We ran DFT-PBEsol on CdHgSe$_3$TeZn$_2$ in Cm and found that its shear sound speed (polycrystalline) is 1.747 km/s and its Debye temperature from elastic wave velocities is 195.4 K.

We ran PET-OMAD-S (machine-learned potential) on AuNb$_6$Rh in Pm$\bar{3}$ and found that its shear sound speed (polycrystalline) is 2.541 km/s and its Debye temperature from elastic wave velocities is 330.1 K.

When Os$_3$RuSe$_8$ in R$\bar{3}$ is calculated with PET-OMAD-S (machine-learned potential), the shear sound speed (polycrystalline) is 3.095 km/s and the Debye temperature from elastic wave velocities is 394.4 K.

When Bi$_3$Ca$_2$Pt in R32 is calculated with DFT-PBEsol, the shear sound speed (polycrystalline) is 1.167 km/s and the Debye temperature from elastic wave velocities is 128.8 K.

When YSc3P4 in Pm-3m is calculated with DFT-r2SCAN, the shear sound speed (polycrystalline) is 4.335 km/s and the Debye temperature from elastic wave velocities is 526.3 K.

We ran DFT-PBEsol on O$_8$PbSiSn$_2$ in C2/m and found that its shear sound speed (polycrystalline) is 3.534 km/s and its Debye temperature from elastic wave velocities is 522.3 K.

When Al$_7$Ca$_2$GaO$_{14}$ in P1 is calculated with SevenNet-0 (machine-learned potential), the shear sound speed (polycrystalline) is 3.760 km/s and the Debye temperature from elastic wave velocities is 534.4 K.

When Ga$_3$Mg$_2$SiY$_6$ in I4mm is calculated with PET-OMAD-S (machine-learned potential), the shear sound speed (polycrystalline) is 2.293 km/s and the Debye temperature from elastic wave velocities is 267.8 K.

When Al$_5$In$_2$Sb$_7$ in R3m is calculated with DFT-PBEsol, the shear sound speed (polycrystalline) is 2.364 km/s and the Debye temperature from elastic wave velocities is 250.5 K.

When BeMgP$_4$Si$_2$ in I$\bar{4}$ is calculated with DFT-r2SCAN, the shear sound speed (polycrystalline) is 4.694 km/s and the Debye temperature from elastic wave velocities is 584.6 K.

We ran DFT-PBEsol on Br$_2$Ca$_3$N$_2$Sr in Pm and found that its shear sound speed (polycrystalline) is 3.005 km/s and its Debye temperature from elastic wave velocities is 360.3 K.

When SnPbGeTe3 in Cc is calculated with SevenNet-l3i5 (machine-learned potential), the shear sound speed (polycrystalline) is 1.418 km/s and the Debye temperature from elastic wave velocities is 147.9 K.

When SbScSe$_3$ in P2$_1$/m is calculated with DFT-PBEsol, the shear sound speed (polycrystalline) is 1.683 km/s and the Debye temperature from elastic wave velocities is 187.1 K.

We ran PET-OMAD-S (machine-learned potential) on KNaSe in F-43m and found that its shear sound speed (polycrystalline) is 1.670 km/s and its Debye temperature from elastic wave velocities is 176.5 K.

When Cd₃STeSe in No. 8 is calculated with Stillinger-Weber (force field), the shear sound speed (polycrystalline) is 2.258 km/s and the Debye temperature from elastic wave velocities is 244.4 K.

We ran DFT-HSE06 on BeCl$_5$CsMg in P1 and found that its shear sound speed (polycrystalline) is 1.397 km/s and its Debye temperature from elastic wave velocities is 147.2 K.

We ran DFT-PBEsol on Br$_5$CsRb$_3$Tl in P1 and found that its shear sound speed (polycrystalline) is 1.252 km/s and its Debye temperature from elastic wave velocities is 121.4 K.

We ran DFT-PBEsol on CdHgSe$_5$Zn$_3$ in Imm2 and found that its shear sound speed (polycrystalline) is 1.892 km/s and its Debye temperature from elastic wave velocities is 217.2 K.

We ran DFT-PBEsol on C$_4$CrTi$_4$ in I4/m and found that its shear sound speed (polycrystalline) is 5.557 km/s and its Debye temperature from elastic wave velocities is 832.6 K.

When Al$_9$NiTi$_2$ in P$\bar{1}$ is calculated with DFT-PBEsol, the shear sound speed (polycrystalline) is 3.723 km/s and the Debye temperature from elastic wave velocities is 498.3 K.

We ran PET-OMAD-S (machine-learned potential) on C$_2$TiV in P4/mmm and found that its shear sound speed (polycrystalline) is 5.577 km/s and its Debye temperature from elastic wave velocities is 875.1 K.

We ran DFT-PBEsol on Mg$_2$O$_{10}$Ti$_3$Zr in Cm and found that its shear sound speed (polycrystalline) is 4.190 km/s and its Debye temperature from elastic wave velocities is 613.0 K.

When Ba$_4$Cd$_3$Pt$_4$Zn in Imm2 is calculated with PET-MAD-S 1.6 (machine-learned potential), the shear sound speed (polycrystalline) is 1.369 km/s and the Debye temperature from elastic wave velocities is 151.3 K.

When GeMnN$_2$ in P6$_3$/mmc is calculated with DFT-PBEsol, the shear sound speed (polycrystalline) is 4.082 km/s and the Debye temperature from elastic wave velocities is 618.6 K.